Computed values

Calculations on the reaction [C4H7O2]* + Hf(NMe2)4 → NMe2* + [C4H7O2]Hf(NMe2)3 (Hf(NMe2)4 = tetrakis(dimethylamido)hafnium) at a full inhibitor layer of butanoic acid (bound by nPrCOOH + OH* → C4H7O2* + H2O; 3.4 per nm²) on amorphous SiO2 surface with an OH density of 4.1 nm⁻² (1.45 nm² surface unit cell, gas-phase pressure of 10 Pa) with transition-state theory on HSE06-D3(BJ)//r2SCAN+rVV10 (remark: not checked against measurements; an unconfirmed saddle; one patch of a glass that a learned potential made; the slab has a lower form; with estimated vibrations) yield a log10 k_fwd (k_fwd in s⁻¹, adsorbed reactant) at 250 °C of -5.6.